First-principles data

We ran r2SCAN on YNi2Zn2 (I4/mmm) and found that its interband ε2 at 0.5 eV is 92, its interband ε2 at 0.75 eV is 63, its interband ε2 at 1 eV is 50, its interband ε2 at 1.25 eV is 27, its interband ε2 at 1.5 eV is 20 and its interband ε2 at 2 eV is 14. We ran r2SCAN on MnNiCuGa (F-43m) and found that its interband ε2 at 0.5 eV is 24, its interband ε2 at 0.75 eV is 17, its interband ε2 at 1 eV is 8.6, its interband ε2 at 1.25 eV is 16, its interband ε2 at 1.5 eV is 11 and its interband ε2 at 2 eV is 11. When Sn₄As₃P (P4/mmm) is calculated with r2SCAN, the interband ε2 at 3 eV is 16 and the interband ε2 at 5 eV is 2.4. We ran r2SCAN on Pd₇As (Fm3̄m) and found that its interband ε2 at 3 eV is 12 and its interband ε2 at 5 eV is 5.2. When Ti₃Ir₂Ge₃ (P6̄2m) is calculated with r2SCAN, the interband ε2 at 0.5 eV is 11, the interband ε2 at 0.75 eV is 16, the interband ε2 at 1 eV is 21, the interband ε2 at 1.25 eV is 28, the interband ε2 at 1.5 eV is 29 and the interband ε2 at 2 eV is 28. We ran r²SCAN+rVV10 on Y₂AgSb₄ (P4̄m2) and found that its interband ε2 at 3 eV is 15 and its interband ε2 at 5 eV is 7.8. When Sc₂AlB₂ (Cmmm) is calculated with r2SCAN, the interband ε2 at 0.5 eV is 26, the interband ε2 at 0.75 eV is 28, the interband ε2 at 1 eV is 22, the interband ε2 at 1.25 eV is 16, the interband ε2 at 1.5 eV is 15 and the interband ε2 at 2 eV is 15. When Sr₂AgIn₇ (P4̄m2) is calculated with r2SCAN, the interband ε2 at 0.5 eV is 43, the interband ε2 at 0.75 eV is 30, the interband ε2 at 1 eV is 29, the interband ε2 at 1.25 eV is 26, the interband ε2 at 1.5 eV is 31 and the interband ε2 at 2 eV is 25. When AgPd₂S₄ (Fd3̄m) is calculated with r2SCAN, the interband ε2 at 3 eV is 13 and the interband ε2 at 5 eV is 3.2. When Ru₅AuAl₆ (Immm) is calculated with r2SCAN, the interband ε2 at 0.5 eV is 101, the interband ε2 at 0.75 eV is 32, the interband ε2 at 1 eV is 16, the interband ε2 at 1.25 eV is 9.9, the interband ε2 at 1.5 eV is 8.2 and the interband ε2 at 2 eV is 9.1. We ran r2SCAN on Sr₂Zn₄InGe₃ (P4̄m2) and found that its interband ε2 at 0.5 eV is 19, its interband ε2 at 0.75 eV is 21, its interband ε2 at 1 eV is 18, its interband ε2 at 1.25 eV is 14, its interband ε2 at 1.5 eV is 14 and its interband ε2 at 2 eV is 19. We ran r2SCAN on Ba₂Pd₆GeBi (C2/m) and found that its interband ε2 at 0.5 eV is 47, its interband ε2 at 0.75 eV is 29, its interband ε2 at 1 eV is 19, its interband ε2 at 1.25 eV is 19, its interband ε2 at 1.5 eV is 17 and its interband ε2 at 2 eV is 18.